Task: estimate the r2SCAN+rVV10 result for SrSn2Cl6·5H2O [C2/c].
Answer: bulk modulus B0 21 GPa

Task: estimate the r2SCAN result for Ru4VTi5 [P4/mmm].
Answer: bulk modulus B0 195 GPa

Task: estimate the r2SCAN result for ZnMoZr2 [P4/mmm].
Answer: bulk modulus B0 123 GPa

Task: estimate the r2SCAN result for Zr2MoAl3 [R-3m].
Answer: bulk modulus B0 138 GPa

Q: What does r2SCAN give for Ti2Si [P63/mmc]?
A: The bulk modulus B0 is 148 GPa.

Task: estimate the r2SCAN result for SrRh5P2 [Immm].
Answer: bulk modulus B0 166 GPa

Q: What does r2SCAN give for Ga2CuRh4Mn [P4/mmm]?
A: The bulk modulus B0 is 207 GPa.

Task: estimate the r2SCAN result for GaCu2YGe [P4/nmm].
Answer: bulk modulus B0 110 GPa

Q: What does r2SCAN+rVV10 give for BiMgNa [P4/nmm]?
A: The bulk modulus B0 is 27 GPa.

Q: What does r2SCAN give for Pt3Ti5 [P-4m2]?
A: The bulk modulus B0 is 189 GPa.

Q: What does r2SCAN give for Mn2HfB2 [I4/mmm]?
A: The bulk modulus B0 is 182 GPa.

Q: What does r2SCAN give for Ga2Mn3Tm3Si [P-62m]?
A: The bulk modulus B0 is 80 GPa.

Q: What does r2SCAN give for Mg2SrP2 [P-3m1]?
A: The bulk modulus B0 is 58 GPa.

Task: estimate the r2SCAN result for CrZrSi [Pnma].
Answer: bulk modulus B0 126 GPa

Task: estimate the r2SCAN+rVV10 result for AlMnSr2Te5 [Cmc21].
Answer: bulk modulus B0 26 GPa

Q: What does r2SCAN give for Ag6BaO4 [Pnna]?
A: The bulk modulus B0 is 59 GPa.